Computed values

Sn2InSe4 (I-42d), tin-119 Mössbauer spectra
functional: r²SCAN+rVV10
Sn Mössbauer isomer shift with respect to CaSnO3 or SnO2: 3.17 mm/s
ΔE_Q(Sn): -0.20 mm/s
electric field gradient V_zz at Sn: 2.10 ×10²¹ V/m²
Sn-site field-gradient asymmetry parameter: 0.95

SnAg4Sc (P6/mmm), tin-119 Mössbauer spectra
functional: DFT-r2SCAN
Sn Mössbauer isomer shift with respect to CaSnO3 or SnO2: 2.02 mm/s
ΔE_Q(Sn): 2.49 mm/s
electric field gradient V_zz at Sn: -30.1 ×10²¹ V/m²
Sn-site field-gradient asymmetry parameter: 0.00

SnPd5Ti (P4/mmm), tin-119 Mössbauer spectra
functional: DFT-r2SCAN
Sn Mössbauer isomer shift with respect to CaSnO3 or SnO2: 1.68 mm/s
ΔE_Q(Sn): 0.66 mm/s
electric field gradient V_zz at Sn: -7.98 ×10²¹ V/m²
Sn-site field-gradient asymmetry parameter: 0.00

Sn2GaAu6 (C2/m), tin-119 Mössbauer spectra
functional: DFT-r2SCAN
Sn Mössbauer isomer shift with respect to CaSnO3 or SnO2: 2.39 mm/s
ΔE_Q(Sn): 0.58 mm/s
electric field gradient V_zz at Sn: -6.88 ×10²¹ V/m²
Sn-site field-gradient asymmetry parameter: 0.34

Cs2BaSnO4 (I-4), 119Sn Mössbauer spectrum
functional: r²SCAN+rVV10
Sn Mössbauer isomer shift with respect to CaSnO3 or SnO2: 0.59 mm/s
ΔE_Q(Sn): -0.62 mm/s
electric field gradient V_zz at Sn: 7.45 ×10²¹ V/m²
Sn-site field-gradient asymmetry parameter: 0.00

SnAlPt2 (P21/m), tin-119 Mössbauer spectra
functional: DFT-r2SCAN
Sn Mössbauer isomer shift with respect to CaSnO3 or SnO2: 1.80 mm/s
ΔE_Q(Sn): -0.66 mm/s
electric field gradient V_zz at Sn: 7.24 ×10²¹ V/m²
Sn-site field-gradient asymmetry parameter: 0.76

Sc6GaSn2 (P-62m), 119Sn Mössbauer spectrum
functional: DFT-r2SCAN
Sn Mössbauer isomer shift with respect to CaSnO3 or SnO2: 1.75 mm/s
ΔE_Q(Sn): -0.57 mm/s
electric field gradient V_zz at Sn: 6.85 ×10²¹ V/m²
Sn-site field-gradient asymmetry parameter: 0.00

Sn2Sb2Te5 (P-3m1), tin-119 Mössbauer spectra
functional: r²SCAN+rVV10
Sn Mössbauer isomer shift with respect to CaSnO3 or SnO2: 3.45 mm/s
ΔE_Q(Sn): -0.01 mm/s
electric field gradient V_zz at Sn: 0.141 ×10²¹ V/m²
Sn-site field-gradient asymmetry parameter: 0.00